Calculated properties

Within r2SCAN, Ga substituting for Si adjacent to Ga substituting for Si in 4H-SiC (No. 186) (4H polytype, charge 0, on the Si site with 4 C at 1.89 to 1.90 Å, atom: Ga with 4 C at 1.98 to 2.06 Å, part of the defect) (remark: the ground state's spin is unsure) is found to have a Bader charge of Ga (ground state) of 1.23 e.

Within r2SCAN on r2SCAN+rVV10 geometries, a surface Ga atom (bonded to 3 F and 3 O; 1.5 Å below the adsorbate-free surface's top heavy atom) beside reacted SiMe3Cl (split into C3H9Si (on F) and Cl (on Ga)) on fluorinated β-Ga2O3(010), with 2.9 terminal F and 8.7 bridging F per nm² (coverage 0.73 per nm²) (remark: the surface is metastable, as it has a lower form; other products may be lower) is found to have a Bader charge of Ga (ground state) of 2.07 e and a Bader charge of Ga (with the core hole, counting its charge) of 2.51 e.